Computed values

monoclinic Mg<sub>2</sub>Sn<sub>2</sub>AsP<sub>3</sub> in C2; HSE06+D3; computed least direct gap: 2.11 eV; density: 3.84 g/cm³; energy above competing phases: 34 meV/atom
trigonal CaIr<sub>2</sub>P<sub>2</sub> in P3<sub>2</sub>21; AMSET without the carriers' screening of phonons (r2SCAN's bands fitted to HSE06's, with spin-orbit coupling); share of polar phonons in the pure crystal's scattering of electrons at 600 K: 81 %; ratio of the best axis's peak power factor with electrons at 600 K by AMSET to the worst axis's at that doping: 2.1; peak power factor with electrons at 600 K by AMSET along the best axis: 114.9 μW/(cm K²); conductivity with 10¹⁹ electrons per cm³ at 600 K by AMSET: 45 S/cm; mobility with 10¹⁹ electrons per cm³ at 600 K by AMSET: 27 cm²/(V s)
orthorhombic La<sub>2</sub>Zn<sub>2</sub>O<sub>5</sub> in Pnma; r2SCAN+rVV10; bulk modulus: 124 GPa
orthorhombic SrCdS<sub>2</sub> in Pnma; DFT (r2SCAN); volume: 25 Å³/atom
CrFeAs2 in Pnnm; DFT (r2SCAN); density: 6.66 g/cm³; energy above competing phases: 45 meV/atom; cohesive energy: 3.68 eV/atom; states at Fermi level: 0.49 per eV per atom
tetragonal Ba<sub>3</sub>Hf<sub>2</sub>O<sub>7</sub> in I4/mmm, temperature: 900, bands: hse06, doping: 19; Boltzmann transport at a constant relaxation time (r2SCAN's bands fitted to HSE06's, with spin-orbit coupling); Seebeck coefficient with 10¹⁹ holes per cm³ at 900 K from the bands alone: 664 μV/K; conductivity mass with 10¹⁹ holes per cm³ at 900 K: 4.70 mₑ; complexity factor with 10¹⁹ holes per cm³ at 900 K: 1.4; peak power factor with holes at 900 K for 10 fs: 41.4 μW/(cm K²); peak power factor with holes at 900 K for 10 fs along the best axis: 43.6 μW/(cm K²); ratio of the best axis's peak power factor with holes at 900 K to the worst axis's at that doping: 1.1
orthorhombic LiSi<sub>2</sub>N<sub>3</sub> in Cmc2<sub>1</sub>; G0W0@r2SCAN, before the exciton; computed band gap by G0W0, before the exciton: 7.43 eV
SrIr3Ga2 in P6/mmm; DFT (r2SCAN); density: 12.55 g/cm³; energy above competing phases: 12 meV/atom; cohesive energy: 5.34 eV/atom; states at Fermi level: 0.55 per eV per atom
rhombohedral Sb<sub>2</sub>TeSe<sub>2</sub> in R-3m; r2SCAN+D3; density: 6.09 g/cm³; energy above competing phases: 47 meV/atom
spinel MnGa<sub>2</sub>O<sub>4</sub>; DFT (r2SCAN); density: 5.71 g/cm³; energy above competing phases: -36 meV/atom; cohesive energy: 4.97 eV/atom
(10-17) rhombohedral ZnIn<sub>2</sub>SnO<sub>6</sub> surface in R3; DFT (r2SCAN); surface energy: 1.2 J/m2
cubic NpPd<sub>7</sub> in Fm-3m; DFT (r2SCAN); formation energy: -0.4 eV/atom
α-CaZn<sub>2</sub>(PO<sub>4</sub>)<sub>2</sub>; hybrid DFT (HSE06); magnetic moment: 0.0 μB/atom
(10-11) hexagonal Ti<sub>5</sub>Sn<sub>3</sub> surface in P6<sub>3</sub>/mcm; r2SCAN+rVV10; surface energy: 1.9 J/m2
orthorhombic BaCu<sub>2</sub>O<sub>3</sub> in Cmmm; Boltzmann equation in r2SCAN+U (remark: without scattering by spins); ratio of the best direction's lattice thermal conductivity to the worst's at 300 K by the Boltzmann equation in r2SCAN+U: 2.46; lattice thermal conductivity in its worst direction at 300 K by the Boltzmann equation in r2SCAN+U: 3.73 W/(m K); mean lattice thermal conductivity in r2SCAN+U at 300 K: 6.77 W/(m K)
cubic VCr in Pm-3m; DFT (r2SCAN); density: 6.70 g/cm³; energy above competing phases: 29 meV/atom; cohesive energy: 4.05 eV/atom; states at Fermi level: 0.96 per eV per atom